Calculated properties

According to r2SCAN+rVV10 with HSE06 band edges, the point defect Na<sub>i</sub> in 2H-tungsten diselenide (remark: a lower state may be missing) has a highest stable charge of 1 e and a lowest stable charge of 0.00 e.
According to r2SCAN+rVV10, the reaction Ru(tmm)(CO)3 → Ru(tmm)(CO)2* + CO (Ru(tmm)(CO)3 = tricarbonyl(trimethylenemethane)ruthenium) at a full inhibitor layer of octylphosphonic acid (bound by OctPO3H2 + OH* → PC8H18O3* + H2O; 0.7 per nm²) on methylated amorphous SiO<sub>2</sub> with 2.8 Si-CH<sub>3</sub>/nm² and 1.4 OH/nm² (model of SiOCH) (1.45 nm² cell) (remark: not checked against measurements; a spectator ligand has slipped on or left its metal; from a constrained structure, not a true saddle; one patch of a glass that a learned potential made; the constraint may raise the top; the slab may have a lower form; the true top may be higher) has a transition-state energy (relative to the separated reactants) of 1.79 eV, an activation barrier (from the adsorbed state) of 2.42 eV and a shift of the transition-state energy by the inhibitor (inhibited less uninhibited surface, each at its best site) of 0.59 eV.
According to ωB97X-D3(BJ), the gas-phase oxidative addition Mo(CH2CHCH2)Cp(CO) + SiH2Cl2 → Mo(CH2CHCH2)(SiH2Cl)CpCl(CO) has an activation entropy at 298 K and 1 bar (from separated reactants, singlet path) of -200.4 J/(mol K) and a zero-point contribution to the activation enthalpy (from separated reactants, singlet path) of 7.4 kJ/mol.
At the r²SCAN level, the Σ11 (441)/(-2-25)[1-10] asymmetric tilt grain boundary in rock-salt MgO (remark: not checked against measurements) shows a work of separation to the crystal's plain, relaxed faces of 3.82 J/m² and a work of cleaving the perfect crystal on the boundary's planes of 6.49 J/m².
At the LAK on r2SCAN geometries level, an O atom (bonded to 3 In and 1 Zn; 3.46 Å from the defect) at interstitial H (charge -1; as H on metal; nearest metals In at 1.8 Å, Ga at 1.9 Å, Zn at 3.3 Å, In at 3.4 Å and In at 3.4 Å) in amorphous 2:2:1 indium-gallium-zinc oxide (remark: such values missed their lab check; a learned potential made the glass; usually not the lowest form at this charge; includes a lasting rearrangement of the glass) shows a quadrupole coupling C_Q of ¹⁷O of 2.32 MHz.
At the transition-state theory on HSE06-D3(BJ)//r2SCAN+rVV10 level, bis(ethylbenzene)molybdenum adsorbed on a-Si<sub>3</sub>N<sub>4</sub> surface bearing 4.3 NH<sub>2</sub> groups and 4.3 NH groups per nm² (1.16 nm² cell) (remark: not checked against measurements; a structure isn't fully relaxed; crowded by its periodic images; one patch of a glass that a learned potential made; the slab has a lower form) shows a Arrhenius activation energy of molecular desorption (250 °C) of 1.06 eV, a log10 of the rate constant of molecular desorption in s⁻¹ (150 °C) of 5.3, a log10 of the rate constant of molecular desorption in s⁻¹ (250 °C) of 7.7, a log10 of the rate constant of molecular desorption in s⁻¹ (350 °C) of 9.3 and a log10 of the rate constant of molecular desorption in s⁻¹ (450 °C) of 10.5.
According to optB88-vdW//rev-vdW-DF2, CH(ads) on W(110) (remark: the same calculation in rev-vdW-DF2 missed its lab check) has a formation energy (against CH4(g) and H2(g)) of -0.05 eV.
According to HSE, N on O's site next to N on O's site in wurtzite ZnO (P63mc) (in its lowest form at each charge) (remark: not checked against measurements) has a relaxation volume (charge +2, Fermi level at the valence band top) of 14.3 Å³, a relaxation volume (charge +2, Fermi level at the conduction band bottom) of 19.5 Å³, a slope of the formation energy with tensile biaxial strain in the (001) plane (charge +2, Fermi level at the valence band top) of -168 meV/%, a slope of the formation energy with tensile strain under uniaxial stress along [100] (charge +2, Fermi level at the valence band top, minimum over orientations) of -50 meV/% and a slope of the formation energy with tensile strain under uniaxial stress along [100] (charge +2, Fermi level at the valence band top, maximum over orientations) of -45 meV/%.
At the rev-vdW-DF2 on r2SCAN+rVV10 geometries level, Y/1H-MoS<sub>2</sub> free-standing monolayer with two adjacent top-face S monovacancies (one Y atom) (remark: the same calculation in r2SCAN+rVV10 missed its lab check; a site away from the opening is lower) shows a binding energy (at its deepest site, against the free atom, positive if bound) of 5.81 eV and an energy relative to an adatom on the pristine sheet (at its deepest site) of -3.28 eV.
According to CCSD(T)//ωB97X-D3(BJ), the gas-phase dissociative ionization e⁻ + Si(allyl)F3 → Si(allyl)F2 + F⁺ + 2 e⁻ (remark: not checked against measurements) has a thermochemical threshold energy at 0 K of 24.21 eV.
According to r²SCAN, a Ga atom (bonded to 4 O; 3.51 Å from the defect) at interstitial H (charge -1; as H on metal; nearest metals Zn at 1.6 Å, Zn at 1.7 Å, Zn at 2.9 Å, Ga at 3.0 Å and Zn at 3.2 Å) in amorphous Ga-Zn oxide (Ga:Zn = 1:2) (remark: such values missed their lab check; a learned potential made the glass; usually not the lowest form at this charge) has a quadrupole coupling C_Q of ⁷¹Ga of 16.9 MHz and a field-gradient asymmetry η of 0.55.
At the a collision-limit estimate on ωB97M(2)//PBE0-D3(BJ) level, the gas-phase reaction Ag(hfac)(vtms) → Ag(hfac) + SiMe3(vinyl) (hfac: hexafluoroacetylacetonato, vtms: vinyltrimethylsilane) (remark: not checked against measurements) shows a log10 of an upper bound on the high-pressure rate constant in s⁻¹ (200 °C) of 4.7, a log10 of an upper bound on the high-pressure rate constant in s⁻¹ (300 °C) of 7.3 and a log10 of an upper bound on the high-pressure rate constant in s⁻¹ (400 °C) of 9.1.
At the RPBE ΔSCF on r2SCAN+rVV10 geometries level, an O atom (bonded to H and O, and to Ir of the surface; donating an H bond to O) of intact adsorbed H2O2 on Ir(111), with a quarter layer of O in fcc hollows (2×2) (coverage 0.98 per nm²) (remark: at best metastable, as a reacted form is lower) shows a core-level O 1s binding energy (from the Fermi level, calibrated to one measured line) of 533.14 eV.
At the RPBE on r2SCAN geometries level, Mo migration by the vacancy mechanism in W2C (P-31m) (on W's site, paired with a vacancy of W) (remark: not checked against measurements; activation energies built on it missed their lab check) shows a migration barrier (along [001]) of 2.79 eV, a upper bound on the migration barrier (in all three dimensions) of 3.04 eV and a top of the highest hop in which the guest moves (above the lowest guest-vacancy pair) of 2.53 eV.
At the HSE06-D3(BJ)//r2SCAN+rVV10 level, the etch step HBr(g) → Br (on 1 Ti) + H (on 1 O) (HBr splitting its H-Br bond, starting over Ti and O) on hydroxylated (001) surface of anatase TiO<sub>2</sub> with 4.7 terminal OH per nm² (1.28 nm² cell) (remark: not checked against measurements) shows an adsorption energy before reaction (negative if bound) of -0.35 eV and a reaction energy (from the separated reactants to the product) of -0.59 eV.
According to TASK on r2SCAN+rVV10 geometries, 2H-WS<sub>2</sub> (space group P63/mmc) with V replacing 2% of the W atoms (3.7×10²⁰ cm⁻³) (bulk layered crystal, periodic array of neutral dopants, at the undoped r2SCAN+rVV10 lattice, no spin-orbit coupling) (remark: the same calculation in HSE06 missed its lab check) has a calculated change in the band gap (undoped host with as many holes in jellium) of 0.003 eV, an optical effective mass (undoped host with as many holes in jellium) of 0.686 m_e and a unscreened plasma energy (undoped host with as many holes in jellium) of 0.859 eV.
According to r2SCAN+rVV10 on rescaled PBEsol geometries, adsorbed atomic O on the (111) surface of Ni (Fm-3m) (unreconstructed, with the A step (close-packed, with a square microfacet), on the vicinal (557) surface with terraces 12.0 Å wide, one O per 7.3 Å of step, with O at the step, in an hcp hollow, bonded to 2 Ni of the step's edge and 1 Ni of the terrace) has a magnetic moment of O of 0.2 μB.
At the rev-vdW-DF2 level, SiH<sub>2</sub>* on Si-terminated TiSi<sub>2</sub>(021) (C49 phase, cell with a < c < b) (remark: this method missed its lab check) shows a formation energy (against SiH4(g) and H2(g)) of -0.58 eV.
According to r2SCAN+rVV10, a shorted thin-film capacitor of wurtzite-structured Zn<sub>0.67</sub>Mg<sub>0.33</sub>O(0001) with Ta-terminated TaN(111) as top and bottom electrodes (8 cation planes thick, ordered alloy with zigzag chains of the rarer cation, rock-salt TaN strained to fit the film, single domain) (remark: this method missed its lab check; an interface reacted; carriers spilled into the film in r2SCAN+rVV10, so barriers and fields reflect a pinned band edge, not the interface; includes any change in the interface's bonding) has a change in the electron barrier on polarization switching (pointing away from the electrode minus toward it) of 0.46 eV, a change in the electron barrier on polarization switching (pointing away from the electrode minus toward it, scaled to a thick film) of 0.47 eV and an effective screening length of 0.025 Å.
According to DD-r2SCAN, the point defect Ca<sub>Al</sub> in aluminum nitride (AlN) (net spin 1 μB at charge 0 and 0 μB at charge -1) (remark: from an extrapolated curve; such barriers missed their lab check, and real ones can be far lower) has a classical capture barrier from the configuration-coordinate curves (hole capture at charge -1) of 0.21 eV.
According to PBE0-D3(BJ), the gas-phase reaction PMe2(NH2) → PMe2 + NH2 has a P-N distance to the leaving ligand in the reactant of 1.705 Å, a total Wiberg-Mayer bond order to the leaving ligand of 0.95, a relaxed force constant of the bond that breaks of 343 N/m, a Bader charge on the leaving ligand in the reactant of -0.71 e and an electronic dissociation energy to unrelaxed fragments of 350 kJ/mol.
According to harmonic transition-state theory on rev-vdW-DF2, SiCl<sub>4</sub>* → SiCl<sub>3</sub>* + Cl* on O-precovered, Si-terminated tetragonal MoSi<sub>2</sub>(112) (12.1 O/nm²) (1.24 nm² cell) (remark: this method missed its lab check on clean surfaces' barriers; the surface itself rearranges; the layer rearranges into a lower form than its reference; the layer has a lower arrangement that the search missed; may include a further rebuilding of the surface) has a log10 of the backward rate constant in s⁻¹ (300 °C, per site at unit coverages) of -2.0.
At the HISS level, a substitutional fluorine impurity (F_O) in an amorphous oxide of In and Zn in the atomic ratio 1:1 (at an O site originally bonded to Zn at 1.96 Å, In at 2.09 Å, In at 2.14 Å, Zn at 2.22 Å, Fermi level at the conduction band minimum, against ½F2 and ½O2) (remark: a learned potential made the glass; not checked against measurements; one site in one model) shows a formation energy (charge +1) of -1.21 eV.
According to a collision-limit estimate on CCSD(T)//PBE0-D3(BJ), the gas-phase reaction AlMe3(NHMe2) → AlMe3 + HNMe2 (remark: not checked against measurements) has a log10 of an upper bound on the high-pressure rate constant in s⁻¹ (200 °C) of 5.6, a log10 of an upper bound on the high-pressure rate constant in s⁻¹ (300 °C) of 7.8 and a log10 of an upper bound on the high-pressure rate constant in s⁻¹ (400 °C) of 9.3.